First-principles data

Within r²SCAN, Y3CSb in Cmmm is found to have a Bader volume averaged over Y sites of 18.2 Å3, a Bader volume averaged over C sites of 19.1 Å3 and a Bader volume averaged over Sb sites of 44.6 Å3.
Within r²SCAN+rVV10, Cs3KAu2H6 in P-3m1 is found to have a Bader volume averaged over Cs sites of 39.4 Å3, a Bader volume averaged over K sites of 22.5 Å3, a Bader volume averaged over Au sites of 36.4 Å3 and a Bader volume averaged over H sites of 11.5 Å3.
MgHf2Pd2 in P4/mbm was studied in r²SCAN, where its Bader volume averaged over Mg sites equals 7.4 Å3, its Bader volume averaged over Hf sites equals 16.4 Å3 and its Bader volume averaged over Pd sites equals 27.2 Å3.
Ni2SnTe3 in P-3m1 was studied in r²SCAN+rVV10, where its Bader volume averaged over Ni sites equals 13.3 Å3, its Bader volume averaged over Sn sites equals 23.7 Å3 and its Bader volume averaged over Te sites equals 27.9 Å3.
Within r²SCAN, Na5AmO6 in C2/m is found to have a Bader volume averaged over Na sites of 8.1 Å3, a Bader volume averaged over Am sites of 12.8 Å3 and a Bader volume averaged over O sites of 16.3 Å3.
Within r²SCAN+rVV10, C10H12CdCl2CuN4O7 in P-1 is found to have a Bader volume averaged over Cl sites of 32.8 Å3.
Within r²SCAN, CoNi in I41/amd is found to have a Bader volume averaged over Co sites of 10.5 Å3 and a Bader volume averaged over Ni sites of 10.8 Å3.
Within r²SCAN, Sc2MgTiO in P4/mmm is found to have a Bader volume averaged over Sc sites of 15.3 Å3, a Bader volume averaged over Mg sites of 7.9 Å3, a Bader volume averaged over Ti sites of 29.2 Å3 and a Bader volume averaged over O sites of 12.0 Å3.
GaPO4 in C2221 was studied in r²SCAN, where its Bader volume averaged over Ga sites equals 8.7 Å3, its Bader volume averaged over P sites equals 2.7 Å3 and its Bader volume averaged over O sites equals 17.8 Å3.
Within r²SCAN, MgNpS3 in P21/m is found to have a Bader volume averaged over Mg sites of 5.7 Å3, a Bader volume averaged over Np sites of 18.6 Å3 and a Bader volume averaged over S sites of 26.9 Å3.
BaAu4Sn in C2/m was studied in r²SCAN, where its Bader volume averaged over Ba sites equals 26.2 Å3, its Bader volume averaged over Au sites equals 24.0 Å3 and its Bader volume averaged over Sn sites equals 22.6 Å3.
Within r²SCAN, Ir2Te3 in R-3c is found to have a Bader volume averaged over Ir sites of 20.7 Å3 and a Bader volume averaged over Te sites of 25.1 Å3.
Within r²SCAN, Zr8O3N in C2/m is found to have a Bader volume averaged over Zr sites of 18.0 Å3, a Bader volume averaged over O sites of 11.1 Å3 and a Bader volume averaged over N sites of 12.4 Å3.
K2CaCl6 in C2/m was studied in r²SCAN+rVV10, where its Bader volume averaged over K sites equals 21.6 Å3, its Bader volume averaged over Ca sites equals 13.7 Å3 and its Bader volume averaged over Cl sites equals 33.1 Å3.
C22H28MgN2O10 in P-1 was studied in r²SCAN+rVV10, where its Bader volume averaged over N sites equals 14.4 Å3, its Bader volume averaged over H sites equals 4.9 Å3, its Bader volume averaged over Mg sites equals 4.8 Å3, its Bader volume averaged over C sites equals 10.0 Å3 and its Bader volume averaged over O sites equals 17.1 Å3.
elpasolite Rb2NaInF6 was studied in r²SCAN, where its Bader volume averaged over Rb sites equals 24.7 Å3, its Bader volume averaged over Na sites equals 7.7 Å3, its Bader volume averaged over In sites equals 10.8 Å3 and its Bader volume averaged over F sites equals 15.7 Å3.
Ni2ZnGa in P4/mmm was studied in r²SCAN, where its Bader volume averaged over Ni sites equals 12.0 Å3, its Bader volume averaged over Zn sites equals 11.0 Å3 and its Bader volume averaged over Ga sites equals 11.9 Å3.
Within r²SCAN, Sr10N5Br4Cl in R-3m is found to have a Bader volume averaged over Sr sites of 19.2 Å3, a Bader volume averaged over N sites of 23.1 Å3, a Bader volume averaged over Br sites of 36.4 Å3 and a Bader volume averaged over Cl sites of 32.0 Å3.
SrIrVO6 in C2 was studied in r²SCAN, where its Bader volume averaged over Sr sites equals 17.1 Å3, its Bader volume averaged over Ir sites equals 11.7 Å3, its Bader volume averaged over V sites equals 6.4 Å3 and its Bader volume averaged over O sites equals 14.0 Å3.
BaPdF4 in Fddd was studied in r²SCAN, where its Bader volume averaged over Ba sites equals 24.4 Å3, its Bader volume averaged over Pd sites equals 17.4 Å3 and its Bader volume averaged over F sites equals 14.9 Å3.
FeRuIrAl in F-43m was studied in r²SCAN, where its Bader volume averaged over Fe sites equals 9.5 Å3, its Bader volume averaged over Ru sites equals 17.7 Å3, its Bader volume averaged over Ir sites equals 21.4 Å3 and its Bader volume averaged over Al sites equals 4.6 Å3.
Sc3Zr5 in Pmm2 was studied in r²SCAN, where its Bader volume averaged over Sc sites equals 17.7 Å3 and its Bader volume averaged over Zr sites equals 27.6 Å3.
V5CrGe2 in P-4m2 was studied in r²SCAN, where its Bader volume averaged over V sites equals 11.3 Å3, its Bader volume averaged over Cr sites equals 12.7 Å3 and its Bader volume averaged over Ge sites equals 17.7 Å3.
Within r²SCAN+rVV10, La3ScS6 in P21/m is found to have a Bader volume averaged over La sites of 20.8 Å3, a Bader volume averaged over Sc sites of 10.5 Å3 and a Bader volume averaged over S sites of 29.1 Å3.
Within r²SCAN, Ba3In8Sn3 in Immm is found to have a Bader volume averaged over Ba sites of 29.0 Å3, a Bader volume averaged over In sites of 30.1 Å3 and a Bader volume averaged over Sn sites of 32.7 Å3.
Pd21Sn2P6 in Fm-3m was studied in r²SCAN, where its Bader volume averaged over Pd sites equals 15.7 Å3, its Bader volume averaged over Sn sites equals 18.9 Å3 and its Bader volume averaged over P sites equals 11.9 Å3.
Within r²SCAN, Sc2NiRh3 in R-3m is found to have a Bader volume averaged over Sc sites of 10.9 Å3, a Bader volume averaged over Ni sites of 13.5 Å3 and a Bader volume averaged over Rh sites of 19.1 Å3.
Within r²SCAN, Zr2MnIr3 in R-3m is found to have a Bader volume averaged over Zr sites of 13.6 Å3, a Bader volume averaged over Mn sites of 10.9 Å3 and a Bader volume averaged over Ir sites of 20.3 Å3.
hcp elemental sodium was studied in r²SCAN, where its Bader volume averaged over Na sites equals 26.7 Å3.
Within r²SCAN, Ca2Ni6SiP in R-3m is found to have a Bader volume averaged over Ca sites of 13.9 Å3, a Bader volume averaged over Ni sites of 15.4 Å3, a Bader volume averaged over Si sites of 15.7 Å3 and a Bader volume averaged over P sites of 16.5 Å3.
LaYC in Pmmn was studied in r²SCAN+rVV10, where its Bader volume averaged over La sites equals 36.7 Å3, its Bader volume averaged over Y sites equals 19.6 Å3 and its Bader volume averaged over C sites equals 20.1 Å3.
SrRh5P3 in Cmcm was studied in r²SCAN, where its Bader volume averaged over Sr sites equals 17.9 Å3, its Bader volume averaged over Rh sites equals 16.1 Å3 and its Bader volume averaged over P sites equals 15.0 Å3.